GeSb (R3m), on the lattice of SiSb by optB88-vdW -> density of states within about 0.2 eV of the Fermi level 0.115 states/eV per atom
Ag1 Al5 Cu1 Pt1 (P4mm, no. 99), +0.75% uniaxial deformation along [001] by r2SCAN -> mean transverse strain -0.227 %
C1 Co1 Y1 (P4₂/mmc, no. 131) by HSE12s -> density of states within about 0.2 eV of the Fermi level 0.207 states/eV per atom, spin polarisation near the Fermi level -46.54 %, largest spin moment on one atom 2.233 μB
Na3InCl6 (R-3) by LDA -> calculated smallest direct gap 3.710 eV
CTe2 (Pbcn), at 2 GPa by r²SCAN+D3(BJ) -> longest distance from C to its first shell of neighbours 1.907 Å, change in volume -19.87 %
Gd2HgPtAl8Ge4 (C2/m) by HSE06 -> volume 20.1 Å³ per atom
Cu8 Mo1 (I4/mmm, no. 139) by AM05 -> density of states within about 0.2 eV of the Fermi level 0.500 states/eV per atom
SrCd2Au2Al2 (R-3m) by TPSS -> volume 22.4 Å³ per atom